Calculated properties

amorphous SiO2 with 4.1 OH per nm², band of the rock of CH3 bonded to Si (the highest in wavenumber of 3 such; 2 modes per cell) at the reacting site after the step O-H* + O-SiMe2(NMe2)* → (O)2SiMe2* + HNMe2 (earlier: SiMe2(NMe2)2 binds at O-H and loses NMe2 as HNMe2), 1.5 nm² cell by r2SCAN+rVV10 (remark: one small patch, and a learned potential made the glass; the product may have lower forms) -> share of the named motion in the band 53 %
the reaction SiH3* → SiH2* + H* on Si-terminated C54-TiSi2(111) by rev-vdW-DF2 -> Si-H distance in the transition state (breaking bond) 2.40 Å, magnitude of the transition state's imaginary frequency (rigid slab) 62 cm-1, net Bader charge on the adsorbate in the transition state -0.66 e, zero-point correction to the forward barrier -0.05 eV
lithium–bromine neutral-atom pair in isolation, vs. Ecm, classical scattering on the repulsive part of V(r), lowest state found by scalar-relativistic ωB97M-V (remark: not checked against measurements) -> momentum-transfer cross section (at 100 eV) 1.88 Å², momentum-transfer cross section (at 300 eV) 0.939 Å², momentum-transfer cross section (at 1000 eV) 0.376 Å², momentum-transfer cross section (at 3000 eV) 0.138 Å²
gaseous PbOCl⁻, singlet, anion of: chlorooxolead by ωB97X-D3(BJ) -> Hirshfeld charge on the Pb atom 0.17 e, Hirshfeld charge on the O atom -0.65 e, Hirshfeld charge on the Cl atom -0.52 e
W(110) (clean surface), reaction CH3SO3* → CH3* + SO2* + O* at a full inhibitor layer of methanesulfonic acid (bound by MeSO3H → CH3SO3* + ½ H2; 6.1 per nm²), 1.48 nm² supercell by r2SCAN+rVV10 (remark: this method missed its lab check on layers' densities and losses; other bonds change too; the products may lie far above their lowest places) -> reaction energy (to the adsorbed products) 1.05 eV
gaseous Sn(OtBu)2⁻, doublet, anion of: bis(tert-butoxo)tin by ωB97X-D3(BJ) -> Hirshfeld charge on the Sn atom -0.05 e, least positive Hirshfeld charge on one tert-butoxo ligand -0.49 e, most positive Hirshfeld charge on one tert-butoxo ligand -0.46 e, Hirshfeld spin population on the Sn atom 0.81, lowest Hirshfeld spin population on one tert-butoxo ligand 0.09, highest Hirshfeld spin population on one tert-butoxo ligand 0.10
the gas-phase dissociative ionization e⁻ + SiH3I → SiH2I⁺ + H + 2 e⁻ by B2GP-PLYP-D3(BJ)//ωB97X-D3(BJ) (remark: not checked against measurements) -> thermochemical threshold energy at 0 K 11.29 eV
coherently strained Pt on Ti(0001), θ = 3 ML by r2SCAN+rVV10 (remark: the slab's magnetism may be an artefact) -> work function 5.76 eV, shortest distance from the first layer to substrate Ti 2.65 Å, magnitude of the top layer's Hirshfeld spin moment per atom 0.47 μB, top layer's d-band centre relative to the Fermi level -2.10 eV
ε-TaN(10-11) surface reaction Ta(NH2)I4(ad) + H(ad) → Ta(NH2)I3(ad) + HI(ad) (N termination) by rev-vdW-DF2 (remark: this method puts whole depositions too far uphill) -> reaction energy (each species adsorbed separately) 1.24 eV
helium–cadmium neutral-atom pair in isolation, pair potential normalized to the Coulomb repulsion of the bare nuclei, lowest electronic state obtained by scalar-relativistic r2SCAN (remark: not checked against measurements) -> screening function (2.2 Å apart) 0.000784, screening function (2.4 Å apart) 0.000509, screening function (2.6 Å apart) 0.000330, screening function (2.8 Å apart) 0.000212, screening function (3 Å apart) 0.000136, screening function (3.25 Å apart) 7.84e-05
cubic RuAl (ruthenium monoaluminide) (Pm-3m), (501) slab, unreconstructed, vicinal to Al-ended (100), lowest-energy edge termination in PBEsol at midway chemical potentials, whose least coordinated atom is Al with 6 neighbours, with 0.5 more Al atoms per period than the crystal and its terraces would have by DFT (PBEsol) (remark: not checked against measurements) -> work function 3.61 eV
tetragonal AgPt5Si (P4/mmm), DFT-r2SCAN optimised crystal structure by DFT (PBEsol) -> mean Fermi velocity 5.74 ×10⁵ m/s